Simulation summary

| crystal | symmetry | case | theory | remark | result |
|---|---|---|---|---|---|
| Sn3GeI8 | R-3m | - | rVV10 | - | cell volume per atom 40 Å³/atom |
| AlRu | P4/mmm | point defect Au(Ru), under +3% of biaxial strain in the (001) plane, 1 in 16 | GGA-PBEsol | - | density of states within about 0.4 eV of the Fermi energy 0.667 states/eV per atom |
| MoTaC2 | Imm2 | (100) surface plane, 7.4 Å film | vdW-DF2 | doubtful: it includes the strain energy of another functional's geometry | surface formation energy 2.6 J/m² |
| Ge2SiC3 | Cm | (010) surface plane, 9.6 Å film | LDA | - | IP 4.7 eV |